Relaxed structures from a DFT study of these cases:
- P on Si's site with added H near the interface of Si4O5N2 on Si(001)
- P on Si's site near the interface of Si4O5N2 on Si(001)

They can include metastable forms and reference structures, such as a clean host or a free molecule. Learned potentials proposed many of the starting structures, and made any amorphous part.

A periodic cell (H7N22O54PSi153, charge +1, net moment 1 μB), relaxed in r2SCAN:
237
Lattice="11.5491 0 0 0 11.5491 0 -0.5436 -0.5228 28.8671" pbc="T T T"
O 10.913 7.287 0.165
O 0.397 11.346 0.3
O 3.305 11.32 0.324
Si 10.303 11.416 0.495
Si 2.196 3.551 0.647
Si 9.3 3.838 0.569
O 5.15 6.017 0.59
Si 4.574 7.529 0.647
Si 4.948 11.246 0.617
Si 5.193 3.274 0.818
Si 9.468 7.442 1
Si 2.273 7.58 1.004
Si 1.847 11.345 1.115
Si 9.568 1.783 1.819
O 5.546 8.06 1.846
Si 5.471 5.225 2.029
Si 1.792 5.519 2.014
Si 9.554 9.575 1.953
Si 5.484 1.449 2.131
Si 1.84 1.82 2.229
Si 9.379 5.51 2.227
Si 5.534 9.656 2.278
Si 1.819 9.413 2.37
Si 7.578 1.712 3.258
Si 11.364 1.847 3.42
Si 11.405 5.549 3.422
Si 7.387 5.594 3.409
Si 7.616 9.646 3.378
Si 3.647 5.551 3.497
Si 11.34 9.448 3.506
Si 3.697 1.713 3.627
Si 3.688 9.559 3.731
Si 7.493 3.64 4.729
Si 7.498 7.602 4.688
Si 7.577 -0.076 4.811
Si 11.352 7.49 4.801
Si 11.372 11.43 4.791
Si 3.699 3.678 4.908
Si 11.386 3.698 4.862
Si 3.697 7.504 4.862
Si 3.638 11.435 5.049
Si 9.402 7.525 6.121
Si 9.472 -0.11 6.18
Si 1.758 3.671 6.243
Si 5.637 3.66 6.214
Si 9.413 3.682 6.151
Si 1.734 7.524 6.172
Si 5.641 7.551 6.167
Si 5.651 11.416 6.22
Si 1.679 11.411 6.272
Si 5.664 5.63 7.54
Si 9.407 5.616 7.513
Si 5.623 9.463 7.548
Si 9.432 9.476 7.485
Si 1.723 1.767 7.617
Si 5.627 1.756 7.594
Si 9.456 1.781 7.568
Si 1.739 5.632 7.577
Si 1.699 9.435 7.555
Si 3.68 1.735 8.917
Si 7.538 1.752 8.941
Si 3.713 5.613 8.902
Si 7.541 5.616 8.943
Si 11.334 5.584 8.902
Si 3.659 9.469 8.884
Si 7.541 9.494 8.902
Si 11.325 9.466 8.892
Si 11.364 1.754 8.961
Si 11.302 7.538 10.213
P 3.725 7.563 10.224
Si -0.173 -0.185 10.32
Si 3.657 -0.184 10.313
Si 7.527 -0.163 10.321
Si -0.183 3.673 10.291
Si 3.688 3.666 10.276
Si 7.524 3.673 10.274
Si 7.537 7.578 10.253
H 1.64 9.06 10.667
Si 1.767 7.73 11.541
Si 9.434 3.639 11.62
Si 1.764 3.689 11.628
Si 5.605 3.673 11.632
Si 5.598 7.636 11.604
Si 9.447 7.598 11.648
Si 5.572 -0.157 11.666
Si 9.456 -0.154 11.685
Si 1.76 -0.146 11.716
Si 9.472 5.607 12.847
Si 5.521 5.682 12.847
Si 1.758 5.634 12.932
Si 5.562 1.757 13.028
Si 1.744 1.793 13.068
Si 9.442 1.761 13.061
Si 5.601 9.527 13.108
Si 9.452 9.499 13.078
Si 1.832 9.523 13.156
Si 7.506 5.794 14.043
Si -0.209 5.467 14.236
Si 3.682 5.713 14.308
Si -0.185 1.724 14.445
Si 7.48 1.73 14.388
Si 3.671 1.834 14.442
Si -0.159 9.423 14.419
Si 7.555 9.624 14.512
Si 3.734 9.479 14.575
Si 7.317 3.87 15.283
Si -0.127 7.372 15.54
Si 7.526 7.558 15.598
Si 3.599 3.834 15.741
Si -0.181 -0.221 15.816
Si 3.739 -0.069 15.836
Si -0.264 3.633 15.83
Si 3.736 7.487 15.9
Si 7.618 -0.009 16.061
Si 9.061 3.874 16.746
Si 5.619 4.458 16.802
Si 9.483 7.092 16.786
Si 1.679 6.891 16.946
Si 1.745 0.182 17.041
H 1.724 1.681 17.042
Si 5.783 6.807 16.962
Si 1.696 4.384 17.077
Si 5.582 -0.031 17.326
N 9.282 5.437 17.415
Si 9.681 -0.033 17.487
O 8.296 2.767 17.765
O 1.359 7.862 18.235
O 5.359 10.115 18.21
O 6.037 3.959 18.343
N 5.651 1.352 18.436
N 9.769 7.64 18.419
O 10.241 1.127 18.534
O 1.981 3.708 18.55
O 6.285 6.979 18.514
O 9.47 10.237 18.46
Si 6.902 2.606 18.611
Si 9.699 6.011 18.955
Si 1.844 -0.049 19.379
Si 9.383 8.942 19.43
O 11.134 5.449 19.457
N 3.562 -0.098 19.618
O 3.412 8.671 19.559
Si 4.426 9.943 19.559
Si 1.804 8.382 19.699
Si 4.54 1.327 19.803
Si 7.136 7.064 19.899
Si 10.866 1.329 20.043
N 1.044 1.491 19.957
Si 1.923 3.042 20.037
N 7.796 8.668 20.02
O 7.411 2.323 20.11
N 8.483 5.924 20.128
N 1.185 9.997 20.067
N 3.484 2.53 20.576
O 1.355 7.105 20.681
O 7.557 -0.299 20.805
Si 0.443 5.705 20.822
O 10.37 9.03 20.767
O 5.41 9.707 20.817
O 10.598 -0.002 20.91
O 10.146 2.511 20.894
H 6.137 6.834 20.942
O 1.323 4.299 20.972
Si 7.015 9.748 21.079
Si 7.052 1.188 21.24
Si -0.108 10.2 21.192
N 5.371 1.166 21.35
Si 9.012 5.648 21.738
N 10.747 5.872 22.031
H 2.903 0.529 22.091
Si 3.883 1.618 22.084
O 8.621 4.159 22.23
Si 9.256 2.678 22.267
O 8.003 1.653 22.459
O 8.097 6.702 22.558
O 7.317 9.277 22.611
O 0.532 10.38 22.679
Si 7.229 7.821 23.325
O 5.642 7.432 23.369
O 10.186 2.451 23.559
O 3.952 2.053 23.654
H 1.235 4.707 23.748
Si 10.96 6.164 23.722
O 10.802 7.749 24.075
Si 1.009 10.896 24.171
H 7.072 4.383 24.335
N 0.86 5.461 24.31
O 3.227 8.095 24.337
O 2.519 -0.066 24.369
O 9.645 5.536 24.457
O 0.06 0.562 24.638
Si 4.707 7.514 24.688
Si 3.583 1.04 24.919
Si 10.488 1.676 24.941
N 7.837 7.751 24.926
N 0.879 9.489 25.132
N 7.109 4.952 25.169
Si 8.384 6.086 25.319
Si 10.906 8.759 25.347
O 4.917 0.272 25.422
O 4.599 6.029 25.373
O 9.791 9.921 25.434
Si 2.197 8.504 25.544
O 9.206 0.93 25.595
N 5.379 8.62 25.824
O 10.996 2.796 25.978
Si 1.349 5.55 25.965
Si 7.061 8.833 26.039
N 7.274 10.555 26.025
O 3.029 1.949 26.138
Si 5.731 5.146 26.165
O 1.808 7.079 26.216
Si 8.9 11.024 26.238
O 2.476 4.471 26.396
Si 5.935 -0.079 26.653
O 10.879 7.919 26.725
O 2.959 9.378 26.66
N 5.097 3.672 26.794
N 8.869 6.154 26.946
Si 3.403 3.287 27.01
N 0.006 5.258 27.013
Si 4.455 9.102 27.172
O 6.495 1.298 27.303
Si -0.397 3.62 27.349
O 6.291 6.033 27.419
Si 10.458 6.513 27.425
O 7.454 8.382 27.559
O 9.225 11.025 27.835
Si 6.081 2.752 27.923
Si 7.624 6.794 27.946
N 5.101 10.54 27.881
O 0.718 2.826 28.2
O 4.381 7.893 28.227
O 9.891 3.598 28.329
O 7.43 3.444 28.487
H 1.207 7.305 28.519
N 3.189 2.983 28.728

A periodic cell (H7N22O54PSi153, charge +1, net moment 1 μB), relaxed in r2SCAN:
237
Lattice="11.5491 0 0 0 11.5491 0 -0.5436 -0.5228 28.8671" pbc="T T T"
O 10.906 7.28 0.161
O 0.388 11.33 0.289
O 3.302 11.302 0.313
Si 10.294 11.402 0.483
Si 2.194 3.541 0.639
Si 9.293 3.83 0.562
O 5.151 6.007 0.583
Si 4.57 7.518 0.64
Si 4.944 11.236 0.61
Si 5.196 3.267 0.811
Si 9.459 7.43 0.993
Si 2.268 7.566 0.995
Si 1.841 11.329 1.101
Si 9.552 1.767 1.8
O 5.541 8.05 1.839
Si 9.543 9.563 1.944
Si 5.468 5.217 2.024
Si 1.785 5.506 2.005
Si 5.479 1.438 2.12
Si 1.834 1.803 2.21
Si 9.369 5.499 2.221
Si 5.527 9.645 2.272
Si 1.811 9.399 2.358
Si 7.571 1.695 3.254
Si 11.353 1.823 3.388
Si 11.398 5.532 3.411
Si 7.381 5.582 3.407
Si 7.609 9.633 3.374
Si 3.64 5.538 3.488
Si 11.332 9.431 3.491
Si 3.689 1.7 3.611
Si 3.679 9.547 3.721
Si 7.485 3.626 4.722
Si 7.493 7.59 4.685
Si 11.373 3.663 4.828
Si 11.343 7.476 4.787
Si 11.36 11.416 4.771
Si 7.57 11.456 4.811
Si 3.687 3.661 4.894
Si 3.687 7.492 4.851
Si 3.63 11.426 5.035
Si 9.416 3.657 6.129
Si 9.4 7.508 6.115
Si 1.734 3.637 6.21
Si 5.624 3.642 6.202
Si 1.723 7.508 6.158
Si 5.63 7.531 6.157
Si 1.666 11.405 6.248
Si 5.638 11.401 6.214
Si 9.471 11.42 6.175
Si 1.698 5.593 7.531
Si 5.644 5.61 7.529
Si 9.426 5.585 7.488
Si 1.69 9.434 7.528
Si 5.614 9.443 7.539
Si 9.438 9.457 7.486
Si 1.714 1.749 7.608
Si 5.62 1.74 7.588
Si 9.448 1.766 7.558
Si 3.652 5.567 8.849
Si 3.675 1.712 8.911
Si 7.532 1.73 8.937
Si 7.553 5.568 8.891
Si 11.333 5.608 8.909
Si 3.64 9.465 8.863
Si 7.534 9.483 8.889
Si 11.34 9.481 8.895
Si 11.354 1.765 8.951
P 3.587 7.509 10.145
Si 7.565 7.527 10.172
Si 11.351 7.578 10.245
Si -0.182 -0.169 10.31
Si 7.527 -0.183 10.326
Si 3.673 3.645 10.269
Si -0.188 3.684 10.286
Si 7.518 3.656 10.266
Si 3.661 11.342 10.317
Si 5.53 7.316 11.295
Si 1.754 3.645 11.63
Si 5.596 3.638 11.623
Si 9.427 3.643 11.614
Si 1.739 7.553 11.634
Si 9.437 7.608 11.637
Si 1.754 -0.167 11.691
Si 9.455 -0.15 11.689
Si 5.577 -0.134 11.681
H 5.604 8.521 12.424
Si 5.497 5.618 12.832
Si 9.464 5.616 12.837
Si 1.757 5.579 12.948
Si 5.562 1.761 13.039
Si 1.74 1.758 13.07
Si 9.438 1.771 13.06
Si 1.839 9.471 13.073
Si 9.446 9.509 13.086
Si 5.639 9.847 13.409
Si 7.489 5.835 14.014
Si -0.223 5.462 14.24
Si 3.674 5.704 14.315
Si -0.191 1.715 14.447
Si 3.664 1.836 14.449
Si 7.484 1.76 14.397
Si -0.135 9.419 14.39
Si 3.671 9.522 14.624
Si 7.628 9.712 14.627
Si 7.311 3.913 15.274
Si -0.127 7.376 15.531
Si 7.518 7.585 15.595
Si -0.19 -0.233 15.812
Si -0.269 3.631 15.83
Si 3.6 3.837 15.754
Si 3.695 -0.035 15.879
Si 3.727 7.495 15.895
Si 7.65 0.062 16.12
Si 9.057 3.894 16.741
Si 5.616 4.476 16.808
Si 9.48 7.108 16.778
Si 1.673 6.897 16.948
Si 5.778 6.827 16.961
Si 1.705 0.233 17.067
H 1.625 1.728 17.064
Si 1.691 4.39 17.082
Si 5.577 -0.005 17.336
N 9.291 5.454 17.41
Si 9.686 -0.001 17.507
O 8.293 2.793 17.765
O 1.36 7.875 18.234
O 5.365 10.139 18.219
O 6.042 3.985 18.349
N 5.644 1.381 18.442
N 9.764 7.661 18.412
O 10.264 1.156 18.545
O 6.283 7 18.512
O 9.472 10.265 18.477
Si 6.901 2.629 18.616
O 1.979 3.721 18.559
Si 9.702 6.031 18.95
Si 1.841 -0.027 19.395
Si 9.38 8.96 19.43
O 11.139 5.473 19.453
N 3.56 -0.079 19.622
O 3.411 8.691 19.555
Si 4.426 9.962 19.563
Si 1.804 8.399 19.697
Si 4.538 1.348 19.809
Si 7.136 7.078 19.896
N 1.05 1.511 19.986
Si 1.925 3.062 20.05
N 7.794 8.682 20.021
Si 10.873 1.349 20.06
O 7.416 2.334 20.11
N 8.484 5.938 20.121
N 1.184 10.012 20.071
N 3.487 2.551 20.587
O 1.355 7.125 20.682
O 7.556 -0.287 20.811
Si 0.443 5.725 20.821
O 10.368 9.041 20.766
O 5.407 9.722 20.823
O 10.598 0.013 20.918
O 10.147 2.529 20.903
H 6.137 6.843 20.938
O 1.326 4.322 20.978
Si 7.012 9.76 21.082
Si 7.052 1.201 21.242
Si -0.111 10.21 21.194
N 5.372 1.181 21.354
Si 9.011 5.66 21.732
N 10.745 5.883 22.027
H 2.907 0.541 22.093
Si 3.884 1.632 22.09
O 8.615 4.173 22.228
Si 9.252 2.693 22.272
O 8 1.667 22.463
O 8.096 6.714 22.55
O 7.313 9.286 22.614
O 0.527 10.382 22.682
Si 7.226 7.827 23.321
O 5.639 7.434 23.362
O 10.181 2.462 23.563
O 3.951 2.06 23.661
H 1.229 4.702 23.743
Si 10.958 6.164 23.719
O 10.804 7.747 24.075
Si 1.003 10.899 24.172
H 7.069 4.382 24.324
N 0.857 5.457 24.305
O 3.222 8.094 24.331
O 2.513 -0.063 24.366
O 9.641 5.537 24.451
O 0.054 0.566 24.638
Si 4.702 7.511 24.68
Si 3.578 1.04 24.919
Si 10.479 1.677 24.941
N 7.833 7.749 24.922
N 0.875 9.491 25.133
N 7.105 4.95 25.159
Si 8.379 6.084 25.312
Si 10.903 8.759 25.346
O 4.91 0.268 25.42
O 4.594 6.024 25.362
O 9.786 9.92 25.422
Si 2.192 8.503 25.539
O 9.196 0.927 25.588
N 5.375 8.613 25.819
O 10.983 2.795 25.98
Si 1.345 5.548 25.959
Si 7.055 8.828 26.035
N 7.268 10.549 26.017
O 3.022 1.946 26.139
Si 5.727 5.141 26.154
O 1.801 7.078 26.208
Si 8.893 11.02 26.227
O 2.474 4.47 26.394
Si 5.93 -0.086 26.647
O 10.871 7.92 26.725
O 2.956 9.374 26.655
N 5.093 3.668 26.785
N 8.864 6.15 26.939
Si 3.399 3.285 27.007
N 0.002 5.257 27.008
Si 4.451 9.094 27.167
O 6.491 1.292 27.297
Si -0.399 3.62 27.348
O 6.285 6.028 27.408
Si 10.453 6.51 27.42
O 7.448 8.377 27.555
O 9.22 11.015 27.822
Si 6.079 2.748 27.913
Si 7.617 6.788 27.939
N 5.1 10.531 27.876
O 0.722 2.823 28.187
O 4.376 7.884 28.221
O 9.898 3.599 28.34
O 7.432 3.44 28.467
H 1.202 7.292 28.51
N 3.19 2.978 28.724

A periodic cell (H7N22O54PSi153, charge +1, net moment 1 μB), relaxed in r2SCAN:
237
Lattice="11.5491 0 0 0 11.5491 0 -0.5436 -0.5228 28.8671" pbc="T T T"
O 10.919 7.288 0.166
O 3.312 11.324 0.329
O 0.402 11.35 0.302
Si 10.308 11.419 0.497
Si 2.199 3.553 0.645
Si 9.307 3.841 0.569
O 5.154 6.021 0.591
Si 4.578 7.533 0.65
Si 4.955 11.251 0.619
Si 5.199 3.277 0.819
Si 9.473 7.445 1
Si 2.276 7.584 1.003
Si 1.852 11.349 1.118
Si 9.573 1.788 1.821
O 5.549 8.064 1.85
Si 5.476 5.229 2.03
Si 1.795 5.522 2.009
Si 9.56 9.577 1.957
Si 5.493 1.454 2.135
Si 1.843 1.826 2.228
Si 9.388 5.515 2.228
Si 5.539 9.66 2.281
Si 1.823 9.416 2.369
Si 7.587 1.722 3.266
Si 11.369 1.853 3.421
Si 7.396 5.595 3.408
Si 11.414 5.557 3.425
Si 7.622 9.65 3.382
Si 3.648 5.552 3.493
Si 11.347 9.453 3.511
Si 3.702 1.723 3.625
Si 3.691 9.564 3.731
Si 7.492 3.652 4.74
Si 7.517 7.603 4.689
Si 7.595 -0.072 4.815
Si 11.366 7.498 4.811
Si 11.381 11.435 4.794
Si 3.695 3.685 4.91
Si 11.381 3.705 4.861
Si 3.698 7.505 4.854
Si 3.64 11.445 5.042
Si 5.645 7.532 6.148
Si 9.419 7.529 6.132
Si 5.654 -0.111 6.204
Si 9.49 -0.108 6.191
Si 1.749 3.681 6.239
Si 5.629 3.674 6.223
Si 9.413 3.696 6.16
Si 1.752 7.536 6.19
Si 1.689 11.421 6.277
Si 9.412 5.625 7.532
Si 5.676 9.461 7.485
Si 9.482 9.476 7.499
Si 1.713 1.781 7.615
Si 5.625 1.765 7.596
Si 9.451 1.791 7.569
Si 1.725 5.635 7.581
Si 5.645 5.637 7.563
Si 1.753 9.457 7.567
Si 3.669 1.766 8.907
Si 7.534 1.757 8.944
Si 3.674 5.616 8.923
Si 7.533 5.619 8.948
Si 11.337 5.622 8.927
Si -0.164 9.49 8.913
Si 7.567 9.492 8.885
Si 11.356 1.779 8.962
Si 3.779 9.482 8.984
H 5.172 9.541 9.819
Si 7.503 -0.164 10.314
Si 11.352 -0.157 10.319
Si 3.62 -0.109 10.338
Si -0.188 3.692 10.301
Si 3.677 3.67 10.292
Si 7.515 3.676 10.28
P 3.615 7.536 10.282
Si 7.511 7.582 10.252
Si 11.355 7.582 10.259
Si 1.753 3.647 11.646
Si 9.425 3.642 11.625
Si 5.599 3.678 11.642
Si 5.548 7.642 11.597
Si 9.438 7.607 11.635
Si 1.722 -0.155 11.71
Si 9.431 -0.155 11.684
Si 5.548 -0.137 11.674
Si 1.719 7.54 11.664
Si 9.465 5.615 12.844
Si 5.514 5.687 12.854
Si 5.561 1.764 13.043
Si 1.756 5.57 12.977
Si 1.732 1.761 13.088
Si 9.431 1.759 13.063
Si 1.806 9.464 13.079
Si 5.576 9.53 13.1
Si 9.432 9.495 13.076
Si 7.502 5.793 14.044
Si -0.229 5.446 14.253
Si 3.685 5.673 14.33
Si 7.476 1.734 14.399
Si -0.165 9.409 14.394
Si -0.202 1.708 14.456
Si 3.666 1.814 14.454
Si 3.7 9.459 14.544
Si 7.534 9.62 14.508
Si 7.311 3.873 15.29
Si -0.138 7.364 15.537
Si 7.513 7.555 15.602
Si -0.188 -0.246 15.812
Si 3.725 -0.1 15.831
Si -0.277 3.617 15.842
Si 3.599 3.807 15.765
Si 3.721 7.474 15.89
Si 7.608 -0.016 16.059
Si 9.052 3.867 16.753
Si 5.612 4.448 16.814
Si 9.474 7.088 16.788
Si 1.669 6.881 16.944
Si 1.736 0.168 17.039
H 1.712 1.667 17.036
Si 5.769 6.801 16.965
Si 1.688 4.373 17.08
Si 5.573 -0.046 17.324
N 9.277 5.432 17.418
Si 9.675 -0.049 17.484
O 8.291 2.755 17.768
O 1.355 7.851 18.236
O 5.357 10.104 18.215
N 5.643 1.342 18.433
O 6.038 3.951 18.354
N 9.766 7.634 18.422
O 10.241 1.113 18.527
O 6.277 6.972 18.517
O 9.457 10.229 18.466
Si 6.896 2.593 18.613
O 1.97 3.702 18.555
Si 9.696 6.005 18.957
Si 1.839 -0.06 19.378
Si 9.376 8.933 19.435
O 11.13 5.44 19.459
N 3.556 -0.109 19.618
O 3.407 8.661 19.562
Si 4.421 9.932 19.561
Si 1.799 8.371 19.699
Si 4.534 1.316 19.802
Si 7.129 7.053 19.901
Si 10.86 1.318 20.039
N 1.039 1.481 19.957
Si 1.916 3.032 20.04
N 7.79 8.657 20.024
O 7.407 2.308 20.11
N 8.479 5.916 20.13
N 1.179 9.986 20.067
N 3.479 2.521 20.576
O 1.352 7.095 20.682
O 7.552 -0.31 20.808
Si 0.439 5.695 20.823
O 10.364 9.022 20.772
O 5.404 9.697 20.822
O 10.592 -0.011 20.909
O 10.139 2.501 20.889
H 6.132 6.821 20.945
O 1.318 4.288 20.978
Si 7.009 9.738 21.081
Si 7.048 1.178 21.242
Si -0.112 10.192 21.193
N 5.366 1.156 21.35
Si 9.01 5.64 21.739
N 10.745 5.866 22.033
H 2.898 0.523 22.095
Si 3.879 1.612 22.084
O 8.62 4.151 22.23
Si 9.253 2.668 22.264
O 7.999 1.645 22.46
O 8.097 6.694 22.562
O 7.315 9.271 22.614
O 0.53 10.377 22.68
Si 7.23 7.815 23.327
O 5.643 7.426 23.372
O 10.186 2.443 23.555
O 3.951 2.049 23.653
H 1.241 4.709 23.747
Si 10.961 6.161 23.723
O 10.803 7.746 24.075
Si 1.011 10.893 24.17
H 7.075 4.379 24.341
N 0.862 5.46 24.31
O 3.23 8.096 24.34
O 2.522 -0.07 24.372
O 9.647 5.533 24.462
O 0.064 0.561 24.639
Si 4.709 7.514 24.691
Si 3.586 1.038 24.919
Si 10.492 1.674 24.939
N 7.839 7.749 24.928
N 0.881 9.487 25.132
N 7.111 4.952 25.173
Si 8.386 6.085 25.322
Si 10.909 8.757 25.347
O 4.921 0.273 25.423
O 4.6 6.03 25.38
O 9.794 9.92 25.436
Si 2.2 8.504 25.546
O 9.211 0.929 25.599
N 5.382 8.622 25.825
O 11 2.797 25.973
Si 1.353 5.55 25.964
Si 7.064 8.834 26.04
N 7.278 10.556 26.027
O 3.034 1.948 26.139
Si 5.734 5.147 26.168
O 1.812 7.078 26.217
Si 8.905 11.023 26.24
O 2.479 4.469 26.396
Si 5.94 -0.077 26.653
O 10.882 7.918 26.726
O 2.961 9.378 26.664
N 5.101 3.673 26.796
N 8.873 6.154 26.948
Si 3.407 3.287 27.01
N 0.01 5.258 27.013
Si 4.458 9.105 27.173
O 6.501 1.301 27.303
Si -0.392 3.619 27.345
O 6.294 6.034 27.422
Si 10.462 6.512 27.426
O 7.457 8.384 27.559
O 9.229 11.024 27.837
Si 6.086 2.753 27.924
Si 7.627 6.796 27.947
N 5.105 10.544 27.882
O 0.723 2.825 28.196
O 4.389 7.898 28.231
O 9.895 3.594 28.325
O 7.434 3.446 28.492
H 1.21 7.311 28.518
N 3.194 2.984 28.729

A periodic cell (H7N22O54PSi153, charge +2), relaxed in r2SCAN:
237
Lattice="11.5491 0 0 0 11.5491 0 -0.5436 -0.5228 28.8671" pbc="T T T"
O 10.917 7.292 0.164
O 3.311 11.336 0.327
O 0.399 11.358 0.301
Si 10.305 11.426 0.484
Si 2.2 3.563 0.634
Si 9.3 3.855 0.556
O 5.156 6.031 0.589
Si 4.577 7.542 0.644
Si 4.954 11.258 0.606
Si 5.203 3.288 0.806
Si 9.469 7.451 0.988
Si 2.274 7.594 0.991
Si 1.85 11.359 1.11
Si 9.566 1.802 1.8
O 5.535 8.07 1.858
Si 9.555 9.582 1.943
Si 5.476 5.237 2.023
Si 1.792 5.534 2.001
Si 5.495 1.464 2.12
Si 1.839 1.838 2.218
Si 9.378 5.525 2.221
Si 5.536 9.67 2.271
Si 1.82 9.425 2.361
Si 7.587 1.739 3.248
Si 11.358 1.879 3.398
Si 7.39 5.611 3.406
Si 11.406 5.567 3.41
Si 7.62 9.655 3.37
Si 3.647 5.565 3.484
Si 11.341 9.458 3.495
Si 3.704 1.743 3.605
Si 3.688 9.579 3.721
Si 7.497 3.664 4.728
Si 7.504 7.615 4.691
Si 7.603 -0.056 4.789
Si 3.698 7.521 4.845
Si 11.352 7.503 4.798
Si 11.348 11.457 4.753
Si 3.698 3.699 4.902
Si 11.38 3.721 4.853
Si 3.641 -0.083 5.021
Si 9.407 7.531 6.128
Si 1.662 -0.058 6.209
Si 5.666 -0.073 6.173
Si 9.48 -0.105 6.187
Si 1.753 3.705 6.231
Si 5.636 3.693 6.209
Si 9.415 3.701 6.153
Si 1.746 7.538 6.161
Si 5.632 7.557 6.159
Si 9.417 5.627 7.527
Si 1.65 9.504 7.471
Si 5.681 9.508 7.486
Si 9.448 9.473 7.5
Si 1.708 1.804 7.608
Si 5.637 1.786 7.584
Si 9.454 1.795 7.561
Si 1.725 5.655 7.587
Si 5.661 5.65 7.561
Si 3.658 9.896 8.588
Si 3.678 1.773 8.884
Si 7.541 1.76 8.94
Si 3.693 5.543 8.915
Si 7.543 5.612 8.95
Si 11.338 5.614 8.928
Si 7.549 9.504 8.917
Si 11.353 9.497 8.914
Si 11.355 1.78 8.958
H 3.458 8.418 9.549
Si -0.186 -0.155 10.317
Si 7.533 -0.153 10.323
Si 3.658 -0.107 10.324
Si 3.68 3.633 10.31
Si -0.185 3.686 10.304
Si 7.525 3.671 10.283
Si -0.172 7.573 10.252
Si 7.534 7.571 10.254
P 3.66 7.286 10.488
Si 5.611 3.646 11.644
Si 9.432 3.632 11.632
Si 9.462 7.604 11.643
Si 1.741 -0.186 11.694
Si 5.584 -0.171 11.669
Si 9.454 -0.158 11.698
Si 1.749 3.621 11.655
Si 1.69 7.493 11.741
Si 5.627 7.61 11.673
Si 9.474 5.604 12.847
Si 5.516 5.631 12.891
Si 5.56 1.734 13.046
Si 1.741 5.516 13.024
Si 1.739 1.728 13.088
Si 9.439 1.753 13.074
Si 1.822 9.453 13.096
Si 5.59 9.522 13.132
Si 9.445 9.489 13.084
Si 7.519 5.778 14.061
Si -0.244 5.417 14.283
Si 7.48 1.712 14.402
Si 3.681 5.653 14.356
Si -0.155 9.397 14.405
Si -0.194 1.687 14.464
Si 3.668 1.793 14.46
Si 7.553 9.612 14.527
Si 3.706 9.445 14.566
Si 7.311 3.852 15.295
Si -0.132 7.349 15.546
Si 7.518 7.543 15.613
Si -0.18 -0.261 15.823
Si 3.729 -0.112 15.846
Si 3.601 3.783 15.781
Si -0.276 3.59 15.861
Si 3.724 7.458 15.908
Si 7.616 -0.025 16.075
Si 9.055 3.85 16.765
Si 5.614 4.434 16.823
Si 9.479 7.075 16.799
H 1.719 1.654 17.035
Si 5.773 6.787 16.976
Si 1.668 6.869 16.96
Si 1.74 0.154 17.054
Si 1.688 4.358 17.095
Si 5.577 -0.057 17.338
N 9.283 5.417 17.421
Si 9.682 -0.061 17.495
O 8.287 2.738 17.767
O 1.354 7.845 18.241
O 5.358 10.09 18.217
N 5.644 1.332 18.439
O 6.043 3.941 18.358
N 9.769 7.62 18.427
O 10.248 1.106 18.527
O 6.282 6.958 18.521
O 9.462 10.213 18.466
Si 6.897 2.581 18.623
O 1.974 3.686 18.563
Si 9.698 5.99 18.966
Si 1.842 -0.071 19.395
Si 9.379 8.92 19.443
O 11.135 5.427 19.46
N 3.56 -0.12 19.622
O 3.408 8.65 19.562
Si 4.423 9.92 19.569
Si 1.8 8.362 19.709
Si 4.536 1.306 19.813
Si 7.132 7.042 19.91
Si 10.862 1.31 20.045
N 1.042 1.469 19.964
N 7.791 8.646 20.025
O 7.411 2.301 20.116
Si 1.919 3.02 20.052
N 8.479 5.903 20.133
N 1.181 9.976 20.076
N 3.483 2.511 20.581
O 1.354 7.083 20.685
O 7.554 -0.317 20.801
Si 0.44 5.684 20.829
O 10.367 9.01 20.775
O 5.408 9.686 20.825
O 10.588 -0.023 20.904
O 10.14 2.495 20.887
H 6.129 6.81 20.948
O 1.319 4.277 20.983
Si 7.013 9.732 21.083
Si 7.053 1.168 21.249
Si -0.113 10.184 21.201
N 5.371 1.148 21.356
Si 9.009 5.632 21.746
N 10.744 5.86 22.033
H 2.907 0.514 22.101
Si 3.884 1.606 22.092
O 8.618 4.142 22.233
Si 9.256 2.663 22.266
O 8.008 1.633 22.464
O 8.095 6.69 22.559
O 7.324 9.269 22.614
O 0.528 10.381 22.684
Si 7.231 7.814 23.326
O 5.643 7.431 23.367
O 10.196 2.443 23.551
O 3.949 2.052 23.657
H 1.241 4.709 23.748
Si 10.962 6.162 23.722
O 10.803 7.747 24.072
Si 1.01 10.896 24.175
H 7.076 4.377 24.337
N 0.865 5.464 24.308
O 3.228 8.102 24.337
O 2.522 -0.07 24.374
O 9.648 5.533 24.46
O 0.067 0.564 24.648
Si 4.706 7.519 24.684
Si 3.583 1.04 24.921
Si 10.493 1.677 24.939
N 7.84 7.748 24.926
N 0.88 9.489 25.133
N 7.109 4.953 25.167
Si 8.386 6.084 25.318
Si 10.907 8.759 25.342
O 4.922 0.278 25.421
O 4.597 6.035 25.372
O 9.792 9.922 25.428
Si 2.199 8.508 25.545
O 9.208 0.934 25.592
N 5.382 8.625 25.82
O 10.992 2.803 25.973
Si 1.354 5.556 25.961
Si 7.065 8.836 26.034
N 7.278 10.558 26.021
O 3.031 1.948 26.142
Si 5.731 5.152 26.158
O 1.814 7.083 26.219
Si 8.904 11.027 26.229
O 2.478 4.474 26.394
Si 5.943 -0.072 26.646
O 10.878 7.923 26.723
O 2.96 9.381 26.664
N 5.099 3.677 26.786
N 8.87 6.153 26.946
Si 3.406 3.291 27.002
N 0.012 5.265 27.011
Si 4.46 9.111 27.166
O 6.504 1.304 27.301
Si -0.393 3.627 27.341
O 6.289 6.038 27.415
Si 10.46 6.516 27.421
O 7.457 8.388 27.556
O 9.228 11.029 27.828
Si 6.087 2.761 27.908
Si 7.623 6.799 27.937
N 5.106 10.551 27.877
O 0.723 2.831 28.191
O 4.397 7.911 28.235
O 9.902 3.61 28.333
O 7.433 3.461 28.474
H 1.203 7.327 28.51
N 3.195 2.994 28.726
